crystal; system; theory; surface energy γ [J/m²]
zinc-blende mercury(II) telluride; (110)-oriented surface; r2SCAN+rVV10; 0.26